Calculated properties

| Crystal | Symmetry | Functional | Remark | Magnetization M [μB per atom] |
|---|---|---|---|---|
| monoclinic Cu2Hg2S3 | C2 | r2SCAN meta-GGA | - | 0.00 |
| cubic strontium nickelate | - | r2SCAN+U | - | 0.00 |
| orthorhombic BaLaMgScTe5 | Cmc21 | r2SCAN meta-GGA | - | 0.00 |
| orthorhombic Ni4Ta2O9 | Pbcn | r2SCAN+U | the magnetic order is undecided | 0.00 |
| orthorhombic Zr5CuP3 | Amm2 | r2SCAN meta-GGA | - | 0.00 |
| monoclinic ZnSiTe3 | C2/m | r2SCAN+rVV10 | - | 0.00 |
| BaFe4O7 | P63/m | r2SCAN+U | - | 0.00 |
| orthorhombic K2CrO3 | Cmcm | r2SCAN meta-GGA | - | 0.00 |
| orthorhombic BaBiO2Cl | Cmmm | r2SCAN+rVV10 | - | 0.00 |
| tetragonal NiPd6Zn2Tl | P4/nmm | r2SCAN meta-GGA | - | 0.00 |
| orthorhombic ThMnC2 | Amm2 | r2SCAN meta-GGA | - | 0.00 |
| Na2LaBiO4 | P2/c | r2SCAN meta-GGA | - | 0.00 |
| K4IrO5 | P-1 | r2SCAN meta-GGA | - | 0.00 |
| orthorhombic NaCu2NbS4 | Ama2 | DFT (PBE) | - | 0.00 |
| orthorhombic LiFeVO4 | Imma | r2SCAN meta-GGA | - | 0.57 |
| trigonal NaInSn | P3112 | r2SCAN meta-GGA | - | 0.00 |